DFT results

1. cubic Ba<sub>2</sub>PdScO<sub>6</sub> (space group Fm-3m): r²SCAN n(O 2p) per atom summed over filled states 5.0, O 2p-band center vs. E<sub>F</sub> (occupied states) -1.94 eV